DFT results

reaction CHF2CF2CH2F(g) + e⁻ → CHF2CFCH2F⁺(g) + F(g) + 2e⁻, parent molecule: 1,1,2,2,3-pentafluoropropane
functional: B2GP-PLYP-D3(BJ)//ωB97X-D3(BJ)
remark: this method's mean absolute error is over its lab check's limit
thermochemical threshold energy at 0 K: 13.68 eV

gas-phase ion-pair formation e⁻ + GaMe(NEt2) → Ga(NEt2)⁺ + CH3⁻ + e⁻
functional: B2GP-PLYP-D3(BJ)//ωB97X-D3(BJ)
remark: not checked against measurements
thermochemical threshold energy at 0 K: 8.36 eV

BaI + I⁻ channel of DEA to gaseous BaI2
functional: ωB97M-V//ωB97X-D3(BJ)
remark: not checked against measurements
thermochemical threshold energy at 0 K: 0.91 eV

gas-phase ion-pair formation e⁻ + RuMeF2 → RuMeF⁺ + F⁻ + e⁻
functional: CCSD(T)//ωB97X-D3(BJ)
remark: not checked against measurements
thermochemical threshold energy at 0 K: 9.88 eV

gas-phase dissociative ionization e⁻ + SiMe2(vinyl) → SiMe(vinyl) + CH3⁺ + 2 e⁻
functional: B2GP-PLYP-D3(BJ)//ωB97X-D3(BJ)
remark: not checked against measurements
thermochemical threshold energy at 0 K: 12.37 eV

the gas-phase dissociative ionization e⁻ + Rh(allyl)(CO)3 → Rh(CO)3⁺ + allyl + 2 e⁻
functional: r2SCAN-D4//ωB97X-D3(BJ)
remark: not checked against measurements
thermochemical threshold energy at 0 K: 9.92 eV

H⁻ formation from gaseous CF3SH by electron-induced ion-pair dissociation, leaving a rearranged CF3S⁺ fragment, parent molecule: trifluoromethanethiol
functional: r2SCAN-D4//ωB97X-D3(BJ)
remark: not checked against measurements
thermochemical threshold energy at 0 K: 12.36 eV

the gas-phase dissociative electron attachment e⁻ + GaCl3(NCMe) → GaCl2(NCMe)⁻ (as loosely held pieces) + Cl, NCMe: acetonitrile
functional: ωB97M-V//ωB97X-D3(BJ)
remark: not checked against measurements
thermochemical threshold energy at 0 K: 1.35 eV

F⁺ fragment ion production via e⁻ + AsFCl2 → AsCl2 + F⁺ + 2e⁻ in the gas phase
functional: B2GP-PLYP-D3(BJ)//ωB97X-D3(BJ)
remark: not checked against measurements
thermochemical threshold energy at 0 K: 21.84 eV

gas-phase ion-pair dissociation e⁻ + MoF4 → MoF3⁺ + F⁻ + e⁻
functional: r2SCAN-D4//ωB97X-D3(BJ)
remark: not checked against measurements
thermochemical threshold energy at 0 K: 10.73 eV

Cl⁺ fragment ion production via e⁻ + RhHCl2 → RhHCl + Cl⁺ + 2e⁻ in the gas phase
functional: B2GP-PLYP-D3(BJ)//ωB97X-D3(BJ)
remark: not checked against measurements; a ground state's spin is unsure
thermochemical threshold energy at 0 K: 15.74 eV

the gas-phase dissociative electron attachment e⁻ + MoOF4 → MoOF3 + F⁻
functional: B2GP-PLYP-D3(BJ)//ωB97X-D3(BJ)
remark: not checked against measurements
thermochemical threshold energy at 0 K: 1.10 eV

gas-phase dissociative electron attachment e⁻ + Nb(O)Me3 → NbMe3⁻ + O
functional: ωB97M-V//ωB97X-D3(BJ)
remark: not checked against measurements
thermochemical threshold energy at 0 K: 7.25 eV

the gas-phase dissociative electron attachment e⁻ + BCl(OH)2 → B(OH)2⁻ + Cl
functional: PBE0-D3(BJ)//ωB97X-D3(BJ)
remark: not checked against measurements
thermochemical threshold energy at 0 K: 4.81 eV

reaction GeH3(NH2)(g) + e⁻ → GeH3⁺(g) + NH2(g) + 2e⁻
functional: ωB97M-V//ωB97X-D3(BJ)
remark: not checked against measurements
thermochemical threshold energy at 0 K: 11.42 eV

electron-impact fragmentation of free [InBr3]2 into the InBr3⁺ cation and the InBr3⁻ anion
functional: r2SCAN-D4//ωB97X-D3(BJ)
remark: not checked against measurements
thermochemical threshold energy at 0 K: 8.64 eV

gas-phase DEA reaction C2H3F + e⁻ → C2H3⁻ + F, parent molecule: fluoroethylene
functional: PBE0-D3(BJ)//ωB97X-D3(BJ)
remark: not checked against measurements
thermochemical threshold energy at 0 K: 4.72 eV

the gas-phase dissociative electron attachment e⁻ + PH2Et → PHEt⁻ + H
functional: CCSD(T)//ωB97X-D3(BJ)
remark: not checked against measurements
thermochemical threshold energy at 0 K: 2.44 eV

ion-pair dissociation of gaseous Ge(SH) into Ge⁺ and SH⁻ by electron impact
functional: CCSD(T)//ωB97X-D3(BJ)
remark: not checked against measurements
thermochemical threshold energy at 0 K: 8.81 eV

gas-phase ion-pair formation e⁻ + Hacnac → CH3C(O)CHC(CH3)NH⁻ + CH3⁺ + e⁻, parent molecule: 4-methylamino-3-penten-2-one
functional: CCSD(T)//ωB97X-D3(BJ)
remark: not checked against measurements
thermochemical threshold energy at 0 K: 10.71 eV

gas-phase dissociative electron attachment e⁻ + Me-amd → CH3NCNCH3 + CH3⁻, parent molecule: the neutral radical of the N,N'-dimethylacetamidinato ligand
functional: PBE0-D3(BJ)//ωB97X-D3(BJ)
remark: not checked against measurements
thermochemical threshold energy at 0 K: 1.28 eV

the gas-phase ion-pair formation e⁻ + ClO → O⁺ + Cl⁻ + e⁻
functional: CCSD(T)//ωB97X-D3(BJ)
remark: not checked against measurements
thermochemical threshold energy at 0 K: 12.59 eV

gas-phase DEA pathway of GaH3(CO) with GaH3⁻ as the ionic fragment and CO as the neutral fragment
functional: B2GP-PLYP-D3(BJ)//ωB97X-D3(BJ)
remark: not checked against measurements
thermochemical threshold energy at 0 K: 0.10 eV

gas-phase ion-pair dissociation e⁻ + InFCl → InF⁺ + Cl⁻ + e⁻
functional: r2SCAN-D4//ωB97X-D3(BJ)
remark: not checked against measurements
thermochemical threshold energy at 0 K: 8.24 eV